According to r²SCAN+rVV10, cubic ScAl3(111)/hexagonal Si3N4(10-10) has a shortest distance across of 1.91 Å and an interface dipole of -0.512 eV.

At the r²SCAN+rVV10 level, tetragonal Sr3Ti2O7(001)/orthorhombic BaTiO3(100) shows a work of separation of 2.99 J/m², a shortest distance across of 1.92 Å and an interface dipole of -2.86 eV.

According to HSE06 + SOC, a GaAs1−xSbx (x = 0.8125)/AlAs heterostructure on In0.36Ga0.64As(001) has an electron barrier from the first layer into the second of -0.212 eV, a hole barrier from the first layer into the second of 1.29 eV, a calculated first layer's gap of 0.684 eV and a calculated second layer's gap of 1.76 eV.

According to r²SCAN+rVV10 with HSE06 band edges, the orthorhombic Ca3GeO(001)/cubic CdTe(110) heterojunction has a valence offset (film less substrate) of 1.60 eV and a conduction offset (film less substrate) of 0.916 eV.